Formula & Symmetry & System & Theory & Density of states within about 0.4 eV of the Fermi level [states/eV per atom] \\
\hline
HfZr4Se5Te5 & P3m1 & on the lattice of HfTi4Se5Te5 & HSE06 & 0.198 \\